Calculated properties

BiLaBa [I4/mmm], neutral La-site vacancy, 30-site supercell by DFT (r2SCAN) → mean outward displacement of first-shell atoms from the defect site -0.142 Å, maximum host-atom displacement Δr_max 0.486 Å
TlPS3 [Immm], neutral S on the P site, 40-site supercell by hybrid DFT (HSE06) → mean outward displacement of first-shell atoms from the defect site 0.102 Å, maximum host-atom displacement Δr_max 0.409 Å
Al5Ru6W [Cmmm], neutral Al-site vacancy (site 3 of 3), 36-site supercell by DFT (r2SCAN) → mean outward displacement of first-shell atoms from the defect site -0.028 Å, maximum host-atom displacement Δr_max 0.048 Å
Ga4In4Se5Te3 [Pm], neutral Ga on the In site (site 1 of 4), 32-site supercell by r²SCAN+D3(BJ) → mean outward displacement of first-shell atoms from the defect site -0.148 Å, maximum host-atom displacement Δr_max 0.163 Å
AlGa3N2P2 [P1], neutral Al on the P site (site 3 of 4), 32-site supercell by DFT (r2SCAN) → mean outward displacement of first-shell atoms from the defect site 0.158 Å, maximum host-atom displacement Δr_max 1.222 Å
Al2Ga3Sc3N8 [P-4], neutral Al-site vacancy (site 1 of 2), 32-site supercell by DFT (r2SCAN) (remark: doubtful: the cell, or its vacuum, may be too small for this result) → mean outward displacement of first-shell atoms from the defect site 0.595 Å, maximum host-atom displacement Δr_max 0.603 Å
NbK7As4 [Pmn21], neutral K-site vacancy (9-fold site), 24-site supercell by DFT (r2SCAN) → mean outward displacement of first-shell atoms from the defect site -0.333 Å, maximum host-atom displacement Δr_max 2.379 Å
AlIn5As4Sb2 [P1], neutral As on the In site (site 1 of 5), 24-site supercell by DFT (r2SCAN) → mean outward displacement of first-shell atoms from the defect site -0.013 Å, maximum host-atom displacement Δr_max 0.025 Å